Simulation summary

TiSi2 in P6422 by r2SCAN meta-GGA => mean energy for a set of vacant lattice sites 2.55 eV
tetragonal YNiRh2B(100) in P4/mmm by RPA, on RPBE's structures => ΔE_H* (RPA) -0.62 eV
monoclinic LaAg(IO3)4 in Cc by r2SCAN+rVV10 => volume per atom 15.9 A^3/atom
cubic Cd3ZnS4 in P-43m by the study of doping limits (r2SCAN+rVV10, against HSE06's band edges) => Fermi-level limit for hole doping, measured upward from the top of the valence band -0.01 eV, n-type Fermi-level limit below EC -0.62 eV
Bi2Ti4O11 in C2/c, carriers: electrons by HSE06 with spin-orbit coupling where it matters => CBM effective mass 1.82 m_e
monoclinic Ca4MnO5 in C2/m by r2SCAN+U => density 3.72 g/cm^3, energy relative to the most stable decomposition products 17 meV atom⁻¹
Fe2MnGe in Fm-3m by r2SCAN meta-GGA => mean energy for a set of vacant lattice sites 0.50 eV
orthorhombic CaLaCu4 in Immm by r2SCAN meta-GGA => density 5.98 g/cm^3, energy relative to the most stable decomposition products 16 meV atom⁻¹, atomization energy per atom 3.74 eV/atom, N(EF) 0.60 per eV per atom